r2SCAN predicts that ZnMoN2 in P63mc has a formation energy of -0.43 eV per atom.

PBEsol predicts that ordered BaSe0.5S0.25Te0.25 in Pmmm has a mean electronic relative permittivity of 5.619 and a long-wavelength refractive index (mean over directions) of 2.370.

r2SCAN gives ordered RbCd0.5Zn0.5Bi in P-6m2 a volume of 38.4 Å³ per atom.

LDA predicts that Cd2Ru in P4/mmm (fixed RuIn2 cell) has a theoretical band gap of 0.00 eV.

PBEsol gives ordered Mg0.75Hg0.25S in P-43m (+3% (110) biaxial strain, out-of-plane dimension fixed) an energy relative to the unstrained cell of 15.99 meV/atom and a mean in-plane stress, positive in tension of 3.540 GPa.

HSE12 gives NiIr5 in P4/mmm (+2% (110) biaxial strain, out-of-plane dimension fixed) a density of states within about 0.2 eV of the Fermi level of 0.618 states/eV per atom, an energy relative to the unstrained cell of 26.61 meV/atom and a mean in-plane stress, positive in tension of 15.02 GPa.

r2SCAN gives Ga3In4Sb7 in R3m (remark: without LO-TO splitting) a highest zone-center phonon of 211 cm⁻¹.

HSE06 predicts that GaAlSe5 in I-4 (at p = 2 GPa) has a theoretical smallest direct gap of 2.474 eV.